First-principles data

Formula & System & Method & Remark & Smallest-magnitude ¹¹⁹Sn A-tensor principal component [MHz] & A(¹¹⁹Sn) principal value (middle in magnitude) [MHz] & Principal ¹¹⁹Sn hyperfine coupling constant of largest magnitude [MHz] \\
\hline
rutile SnO$_2$ & point defect $\mathrm{Cd_{Sn}}$, charge -1, spin 1/2, about C2h symmetry, nucleus: Sn with 6 O at 1.99 to 2.08 Å, 2.04 Å from the atom with the most spin, mean of 2 alike & DFT-HSE06 & the isotropic part lacks core polarization & 162 & 163 & 165 \\